{"compound": "Cd₃STe₂", "space_group": "Imm2, orthorhombic", "system": "lattice parameters set to Hg₃STe₂ values", "method": "GGA-PBEsol", "mean electron mass [electron masses]": 0.06}
{"compound": "Ca₄Ti₃O₁₀", "space_group": "I4/mmm, tetragonal", "system": "pressurized to 10 GPa", "method": "r²SCAN", "mean electron mass [electron masses]": 0.61}
{"compound": "Cd₂ZnSSe₂", "space_group": "Cmc2₁, orthorhombic", "system": "-2.4% [100] uniaxial strain", "method": "GGA-PBEsol", "mean electron mass [electron masses]": 0.09}
{"compound": "C10H10Cl2HgN6O2", "space_group": "P-1", "method": "vdW-DF-cx", "remark": "doubtful", "mean electron mass [electron masses]": 5.74}
{"compound": "BeCdGeO₄", "space_group": "I-4, tetragonal", "method": "TM", "mean electron mass [electron masses]": 0.31}
{"compound": "C30H36Br2N2O4", "space_group": "P-1", "system": "at 1 GPa", "method": "r²SCAN+D4", "remark": "doubtful: the cell isn't fully relaxed", "mean electron mass [electron masses]": 3.13}
{"compound": "Tl₂HgSnS₄", "space_group": "C2, monoclinic", "method": "LDA", "mean electron mass [electron masses]": 0.43}
{"compound": "V2MoO8", "space_group": "Cmm2", "system": "+0.75% uniaxial strain along [100]", "method": "r²SCAN", "mean electron mass [electron masses]": 0.97}